Simulation summary

a-In-Ga-O (cation ratio In:Ga = 1:5), Ga atom (bonded to 4 O; 3.10 Å from the defect) at an O vacancy with one H 3.2 Å away (charge -1; as H on metal; the missing O was bonded to 3 Ga; the metals nearest to the vacant site are Ga at 1.6 Å, In at 1.8 Å, Ga at 2.1 Å, Ga at 3.1 Å and Ga at 3.4 Å); LAK on r²SCAN geometries (remark: such values missed their lab check; a learned potential made the glass; metals trap two of the electrons, and in HSE06 such forms are almost never as stable as charge +1; the sign means little, as η is near 1); quadrupole interaction constant C_Q of the ⁷¹Ga nucleus: 22.8 MHz
amorphous Ga-Zn oxide (Ga:Zn = 2:1), Ga atom (bonded to 4 O; 3.12 Å from the defect) at interstitial H (charge -1; as a hydroxyl; nearest metals Ga at 2.4 Å, Ga at 2.6 Å, Ga at 2.9 Å, Zn at 3.0 Å and Ga at 3.1 Å); r²SCAN (remark: such values missed their lab check; a learned potential made the glass; metals trap two of the electrons; the sign means little, as η is near 1); quadrupole interaction constant C_Q of the ⁷¹Ga nucleus: 15.7 MHz; asymmetry parameter of the nuclear quadrupole interaction: 0.91
amorphous In-Ga-Zn oxide (In:Ga:Zn = 2:3:1), Ga atom (bonded to 4 O; 3.52 Å from the defect) at an O vacancy (charge 0; the missing O was bonded to 2 Ga and 1 Zn; nearest metals Ga at 0.9 Å, Ga at 2.0 Å, Zn at 2.2 Å, Zn at 2.9 Å and Ga at 3.2 Å); r²SCAN (remark: such values missed their lab check; a learned potential made the glass; includes a lasting rearrangement of the glass); quadrupole interaction constant C_Q of the ⁷¹Ga nucleus: 19.0 MHz; asymmetry parameter of the nuclear quadrupole interaction: 0.63
a-Ga-Zn-O (cation ratio Ga:Zn = 5:1), Ga atom (bonded to 4 O; 2.85 Å from the defect) at an O vacancy (charge +2; the missing O was bonded to 3 Ga; nearest metals Ga at 2.6 Å, Ga at 2.7 Å, Ga at 2.8 Å, Ga at 3.0 Å and Ga at 3.4 Å); LAK on r²SCAN geometries (remark: such values missed their lab check; a learned potential made the glass; the sign means little, as η is near 1); quadrupole interaction constant C_Q of the ⁷¹Ga nucleus: 20.7 MHz
amorphous-phase Ga2O3, Ga atom (bonded to 5 O; 3.73 Å from the defect) at interstitial H (charge +1; as a hydroxyl; nearest metals Ga at 2.4 Å, Ga at 2.5 Å, Ga at 2.7 Å, Ga at 3.0 Å and Ga at 3.5 Å); r²SCAN (remark: such values missed their lab check; a learned potential made the glass; includes a lasting rearrangement of the glass); quadrupole interaction constant C_Q of the ⁷¹Ga nucleus: -25.7 MHz; asymmetry parameter of the nuclear quadrupole interaction: 0.51
a-Ga-Zn-O (cation ratio Ga:Zn = 1:1), Ga atom (bonded to 5 O; to 4 O without the defect; 3.59 Å from the defect) at an O vacancy holding one H (charge -1; as H on metal; the missing O was bonded to 1 Ga and 2 Zn; nearest metals Ga at 1.7 Å, Zn at 2.0 Å, Zn at 2.3 Å, Zn at 2.8 Å and Ga at 3.6 Å); LAK on r²SCAN geometries (remark: such values missed their lab check; a learned potential made the glass; it may ionize in a larger cell; metals trap two of the electrons); quadrupole interaction constant C_Q of the ⁷¹Ga nucleus: 28.7 MHz
a-In-Ga-O (cation ratio In:Ga = 1:2), Ga atom (bonded to 5 O at 1.86 to 2.14 Å), defect-free, quenched sample 5; HSE06 on r²SCAN geometries (remark: such values missed their lab check; a learned potential made the glass; the sign means little, as η is near 1); quadrupole interaction constant C_Q of the ⁷¹Ga nucleus: 21.4 MHz
amorphous In-Ga-Zn oxide (In:Ga:Zn = 1:4:1), Ga atom (bonded to 4 O; 3.45 Å from the defect) at interstitial H (charge +1; as a hydroxyl; nearest metals Ga at 2.4 Å, Ga at 2.4 Å, Ga at 2.8 Å, Zn at 3.0 Å and Ga at 3.1 Å); HSE06 on r²SCAN geometries (remark: such values missed their lab check; a learned potential made the glass); quadrupole interaction constant C_Q of the ⁷¹Ga nucleus: 19.4 MHz